Calculated properties

Crystal  Symmetry  Method  ΔHf [eV/atom]
monoclinic TiInPdTe3  P21/m, monoclinic  r2SCAN+rVV10  -0.56
rhombohedral Co2CeCsF8  R-3, rhombohedral  r2SCAN+U  -3.05